With PBEsol on HSE06 geometries, we obtain for the Sb–S complex (Sb_Si–S_Si) in diamond cubic Si (Fd-3m) (charge 0, spin 1/2, about C3v symmetry, nucleus: Si with 4 Si at 2.35 to 2.36 Å, 3.86 Å from the atom with the most spin, mean of 3 alike) (remark: the cell is far too small for this state) a local spin population from Voronoi analysis of 0.010 electrons.
Calculations on Ni substituting for Sn in rutile SnO2 (P42/mnm) (charge +1, spin 1/2, about C2v symmetry, nucleus: Ni with 6 O at 1.85 to 1.93 Å, part of the defect, 1.93 Å from the atom with the most spin) with DD-PBE0 on HSE06 geometries yield a local spin population from Voronoi analysis of -0.020 electrons.
Calculations on the vacancy–S complex (Vac_Ga–S_P) in cubic GaP (charge 0, spin 1, about C3v symmetry, nucleus: Ga with 4 P at 2.36 to 2.38 Å, 2.36 Å from the atom with the most spin, mean of 6 alike) with DFT-HSE06 yield a local spin population from Voronoi analysis of 0.018 electrons, a s contribution to the site's PAW-sphere spin magnetisation of -0.001 electrons, a PAW-sphere p spin population of the atom of 0.009 electrons and an atomic d spin population ρd (PAW sphere) of 0.009 electrons.
With r²SCAN on HSE06 geometries, we obtain for Ta substituting for Hf in ferroelectric orthorhombic HfO2 (charge -2, spin 1/2, about C1 symmetry, nucleus: Ta with 6 O at 2.06 to 2.37 Å, part of the defect and with the most spin) (remark: this charge is never the stable one; the electron may be partly the host's own) a local spin population from Voronoi analysis of 0.598 electrons.
Calculations on interstitial Ta in 4H-SiC (P63mc) (4H polytype, charge +2, spin 1/2, about Cs symmetry, nucleus: Si with 4 C at 1.84 to 2.01 Å and 1 Ta at 2.51 Å, 2.51 Å from the atom with the most spin, mean of 2 alike) with DFT-HSE06 yield a local spin population from Voronoi analysis of 0.034 electrons, a s contribution to the site's PAW-sphere spin magnetisation of -0.002 electrons, a PAW-sphere p spin population of the atom of -0.001 electrons and an atomic d spin population ρd (PAW sphere) of 0.014 electrons.
Calculations on the Y–Ta complex (Y_Zr–Ta_Zr) in m-ZrO2 (charge -1, spin 1/2, about C1 symmetry, nucleus: Ta with 7 O at 2.01 to 2.24 Å, part of the defect and with the most spin) with DD-PBE0 on HSE06 geometries yield a local spin population from Voronoi analysis of 0.632 electrons.
With PBEsol on HSE06 geometries, we obtain for La on Zr's site next to W on Hf's site in HfZrO4 (Pc) (polar orthorhombic phase, Hf and Zr in alternate (001) planes, charge -2, spin 3/2, about C1 symmetry, nucleus: La with 8 O at 2.21 to 2.83 Å, part of the defect, 3.65 Å from the atom with the most spin) a local spin population from Voronoi analysis of 0.021 electrons.
With PBEsol on HSE06 geometries, we obtain for Bi substituting for Hf in hafnon (HfSiO4) (charge 0, spin 1/2, about D2d symmetry, nucleus: Si with 4 O at 1.62 to 1.63 Å, 3.67 Å from the atom with the most spin, mean of 4 alike) a local spin population from Voronoi analysis of 0.004 electrons.
Calculations on the vacancy–Y complex (Vac_Al–Y_Al) in wurtzite AlN (P63mc) (charge -1, spin 1, about Cs symmetry, nucleus: Y with 5 N at 2.10 to 2.59 Å, part of the defect, 4.19 Å from the atom with the most spin) with DD-PBE0 on HSE06 geometries yield a local spin population from Voronoi analysis of 0.005 electrons.
Calculations on Tc at a substitutional site in diamond (C) (charge 0, spin 1/2, about D2d symmetry, nucleus: C with 4 C at 1.52 to 1.55 Å, 3.92 Å from the atom with the most spin, mean of 4 alike) with r²SCAN on HSE06 geometries yield a local spin population from Voronoi analysis of 0.005 electrons.
Calculations on a vacancy of O next to interstitial H in hexagonal La2O3 (P-3m1) (charge -3, spin 1, on the O site with 4 La at a mean 2.39 Å, about C3v symmetry, nucleus: La with 7 O at 2.37 to 2.79 Å, 3.87 Å from the atom with the most spin, mean of 3 alike) with DD-PBE0 on HSE06 geometries (remark: not fully relaxed) yield a local spin population from Voronoi analysis of 0.041 electrons.